Computed values

rev-vdW-DF2 gives the band of the rock of CH3 bonded to O (6 modes per cell) at the reacting site before the step O-Hf(OMe)3* + H2S → O-Hf(OMe)2(SH)* + MeOH (earlier: Hf(OMe)4 monomer binds at O-H and loses OMe as MeOH) on (101) surface of α-cristobalite SiO2 with 4.9 Q³ silanols/nm² (A_cell = 1.6 nm²) (remark: such values missed their lab check in r2SCAN+rVV10) an ω_harm (intensity-weighted mean) of 1142 cm-1.
r2SCAN on r2SCAN+rVV10 geometries predicts that 2H-MoSe2:Cl (P63/mmc, 6.25% Se-site substitution, [Cl] = 2.0×10²¹ cm⁻³) (bulk layered, fixed cell of the undoped crystal (r2SCAN+rVV10), periodic neutral dopants, 3m site, SOC excluded) (remark: not checked against measurements; another form is close in energy, and other methods may prefer it) has an energy of the conduction valley at 0.25 along K→H above the CBM, undoped host of 0.179 eV, a change on doping in the energy of the conduction valley at 0.25 of the way from K to H relative to the band edge of 0.104 eV, an E_VBM − Ev(K) in the undoped host of 0.323 eV and a change on doping in the depth of the valence valley at K below the valence band edge of -0.032 eV.